First-principles data

amorphous In-Ga-Zn oxide (In:Ga:Zn = 1:4:1), O atom (bonded to 1 In and 2 Ga; 2.63 Å from the defect) at an O vacancy (charge 0; the missing O was bonded to 1 In and 3 Ga; nearest metals Ga at 1.5 Å, Ga at 2.0 Å, Ga at 2.4 Å, In at 2.5 Å and Ga at 3.2 Å); HSE06 on r²SCAN geometries (remark: such values missed their lab check; a learned potential made the glass); C_Q (e²qQ/h) of ¹⁷O 5.60 MHz
amorphous Ga-Zn oxide (Ga:Zn = 5:1), O atom (bonded to 3 Ga and 1 Zn; to 2 Ga and 1 Zn without the defect; 2.71 Å from the defect) at an O vacancy (charge 0; the missing O was bonded to 3 Ga; nearest metals Ga at 1.6 Å, Ga at 1.6 Å, Ga at 2.9 Å, Zn at 3.7 Å and Ga at 3.7 Å); r²SCAN (remark: such values missed their lab check; a learned potential made the glass); C_Q (e²qQ/h) of ¹⁷O -2.79 MHz; asymmetry parameter η of the electric field gradient tensor 0.29
amorphous In-Ga-Zn-O (In:Ga:Zn = 3:1:1), O atom (bonded to 1 In, 2 Ga and 1 Zn; 3.68 Å from the defect) at an O vacancy with one H 3.6 Å away (charge -1; as H on metal; the missing O was bonded to 2 In and 1 Zn; the metals nearest to the vacant site are In at 1.6 Å, In at 2.1 Å, In at 2.2 Å, Zn at 2.6 Å and Zn at 3.1 Å); r²SCAN (remark: such values missed their lab check; a learned potential made the glass; it may ionize in a larger cell; metals trap two of the electrons, and in HSE06 such forms are almost never as stable as charge +1); C_Q (e²qQ/h) of ¹⁷O -2.50 MHz; asymmetry parameter η of the electric field gradient tensor 0.41
amorphous ternary oxide containing gallium and zinc in a mole ratio of 1 to 2, O atom (bonded to 3 Ga at 1.86 to 1.91 Å), defect-free, melt-quenched sample 4; LAK on r²SCAN geometries (remark: such values missed their lab check; a learned potential made the glass); C_Q (e²qQ/h) of ¹⁷O 5.66 MHz
amorphous form of Ga$_{2}$O$_{3}$, O atom (bonded to 3 Ga at 1.85 to 2.01 Å), defect-free, melt-quenched sample 8; LAK on r²SCAN geometries (remark: such values missed their lab check; a learned potential made the glass); C_Q (e²qQ/h) of ¹⁷O 5.25 MHz
amorphous In-Ga-Zn oxide (In:Ga:Zn = 2:3:1), O atom (bonded to 2 In and 1 Ga at 1.85 to 2.16 Å), defect-free, quenched sample 8; LAK on r²SCAN geometries (remark: such values missed their lab check; a learned potential made the glass); C_Q (e²qQ/h) of ¹⁷O 4.54 MHz
amorphous ternary oxide containing indium and gallium in a mole ratio of 1 to 5, O atom (bonded to 3 Ga at 1.88 to 1.90 Å) (the higher in coupling of 2 such), defect-free, melt-quenched sample 7; r²SCAN with semicore states (remark: such values missed their lab check; a learned potential made the glass); C_Q (e²qQ/h) of ¹⁷O 6.56 MHz
amorphous Ga-Zn oxide (Ga:Zn = 1:1), O atom (bonded to 3 Ga at 1.86 to 2.09 Å), defect-free, quenched sample 7; r²SCAN with semicore states (remark: such values missed their lab check; a learned potential made the glass; the sign means little, as η is near 1); C_Q (e²qQ/h) of ¹⁷O -4.02 MHz